Calculated properties

At the hybrid DFT (HSE06) level, BAl6Sb3As4 (space group C2/m) shows an E_form of 0.12 eV/atom.
According to DFT (PBEsol), PbSn2Te2Se (space group C2) (remark: doubtful: it relaxed to a cell whose proportions differ from the given one's by over 8%) has an E_form of -0.36 eV/atom.
At the RPA@r²SCAN level, CaH6IrRb (space group F-43m, no. 216) shows an E_form of -0.45 eV/atom.
At the DFT (PBEsol) level, HfMg2O6Ti (space group R3, no. 146) shows an E_form of -3.11 eV/atom.
According to OFR2, CuGa3Mg3Pd2 (space group P-62m, no. 189) (remark: doubtful: it includes the strain energy of another functional's geometry) has an E_form of -0.43 eV/atom.
At the hybrid DFT (HSE06) level, Rh3Sc2Ti (space group Cmmm, no. 65) shows an E_form of -1.13 eV/atom.
According to DFT (LDA), InSnTi6 (space group P-6m2, no. 187) has an E_form of -0.28 eV/atom.
At the MACE-MPA-0 (machine-learned potential) level, AgO3Se (space group P21/m, no. 11) shows an E_form of -0.55 eV/atom.
According to SCAN, Mg2PdSc2 (space group I4/mmm, no. 139) (remark: doubtful: it includes the strain energy of another functional's geometry) has an E_form of -0.44 eV/atom.
At the LAK level, TlInSe2 (thallium indium diselenide) (space group R3m, no. 160) shows an E_form of -0.67 eV/atom.
At the DFT (PBEsol) level, Mo3W (space group Cmmm, no. 65) shows an E_form of 0.00 eV/atom.
At the TM level, S2SnTe2W (space group C2, no. 5) (remark: doubtful: it includes the strain energy of another functional's geometry) shows an E_form of -0.10 eV/atom.
At the DFT (LDA) level, Fe2Pd2Al (space group R-3m) (remark: doubtful: it includes the strain energy of another functional's geometry) shows an E_form of -0.22 eV/atom.
At the RPA@r²SCAN level, MoAlSb (space group I4mm) shows an E_form of -0.22 eV/atom.
According to r²SCAN+D3(BJ), CaZn2Al (space group R-3m) (remark: doubtful: it includes the strain energy of another functional's geometry) has an E_form of -0.22 eV/atom.
At the DFT (r2SCAN) level, AlCrH6 (space group R-3, no. 148) shows an E_form of 0.03 eV/atom.
According to RPA@r²SCAN, Mn2B (dimanganese boride) (space group I4/mcm, no. 140) has an E_form of -0.39 eV/atom. Measurements on it find a formation enthalpy of -91.6 kJ/mol (tetragonal, 298 K).
According to GAM, O3ReZn (space group R-3, no. 148) has an E_form of -0.92 eV/atom.
At the DFT (r2SCAN) level, CaMg2P2 (space group P-3m1) shows an E_form of -1.14 eV/atom.
At the DFT (PBEsol) level, AsKLi2S4 (space group I-42m, no. 121) shows an E_form of -0.87 eV/atom.
At the SevenNet-0 (machine-learned potential) level, AuMoSe4 (space group P2/m, no. 10) shows an E_form of -0.28 eV/atom.
At the vdW-DF3-opt1 level, AuHfIrPt (space group Pmmm, no. 47) shows an E_form of -0.77 eV/atom.
According to DFT (PBEsol), Bi2GeIn4S (space group I-42m, no. 121) has an E_form of -0.03 eV/atom.
According to DFT (PBEsol), Al3As5In2 (space group R3m, no. 160) has an E_form of -0.32 eV/atom.
At the rev-vdW-DF2 level, AgInS2 (silver indium sulfide) (space group Pmn21, no. 31) shows an E_form of -0.44 eV/atom.
According to PET-OMAD-S (machine-learned potential), HfV2Ga4 (space group I4/mmm) has an E_form of -0.40 eV/atom.
According to PBEsol+D3(BJ), AgAl6La (space group P4/mmm, no. 123) (remark: doubtful: it includes the strain energy of another functional's geometry) has an E_form of -0.20 eV/atom.
At the AM05 level, OsGaCl6 (space group R-3m) (remark: not the ground state; doubtful: it includes the strain energy of another functional's geometry) shows an E_form of -0.61 eV/atom.
According to SCAN+rVV10, MgPbSe6Sn4 (space group P2/m, no. 10) has an E_form of -0.55 eV/atom.
At the WC level, IPtSr2 (space group P21/m, no. 11) (remark: doubtful: it includes the strain energy of another functional's geometry) shows an E_form of -1.17 eV/atom.
At the DFT (PBEsol) level, FrNa2TaO4 (space group I-42m) shows an E_form of -2.23 eV/atom.
At the PET-OMat-S (machine-learned potential) level, HfMo3Zr2C2N4 (space group Amm2) shows an E_form of -0.76 eV/atom.